- VHf₃S₄Te₄ [P3m1]: mBEEF net magnetic moment μ 0.10 Bohr magnetons per atom
- Mn₄Bi₃ [C2/m]: HSE06 net magnetic moment μ 2.25 Bohr magnetons per atom
- Mn₂NiZnC [P4/mmm]: PBEsol net magnetic moment μ 0.81 Bohr magnetons per atom
- CoNi [Pm-3m]: LDA net magnetic moment μ 1.12 Bohr magnetons per atom; vs observed: Co0.5Ni0.5 (alloy, Fm-3m): saturation moment per atom = 1.14 μB